Computed values

Task: estimate the HSE06 result for Te on Al's site in ZnAl2Te4 (I-4) (site 2b at 0 0 0.5) (remark: further charges may be stable).
Answer: (+1/0) defect level above the top of the valence band 0.82 eV, (+1/0) defect level below the bottom of the conduction band 1.62 eV, (0/-1) defect level above the top of the valence band 1.22 eV, (0/-1) defect level below the bottom of the conduction band 1.22 eV, (-1/-3) defect level above the top of the valence band 2.08 eV and (-1/-3) defect level below the bottom of the conduction band 0.36 eV

Task: estimate the r2SCAN result for the (1 1 0) face of vanadium arsenide (Cmcm) (As-terminated, with 2 V beneath).
Answer: WF 5.03 eV

Q: What does r2SCAN give for the (0001) surface of Ba4Mn3ScO12 (R-3m) (ending in half a plane of Sc over 3 O)?
A: The surface energy γ is 1.33 J/m^2.

Q: What does r2SCAN+rVV10 with HSE06 band edges give for Tm replacing Cd in KCdSb (P4/nmm) (remark: further charges may be stable; 4f levels left out)?
A: The (+1/0) defect level above the top of the valence band is 0.36 eV and the (+1/0) defect level below the bottom of the conduction band is 0.01 eV.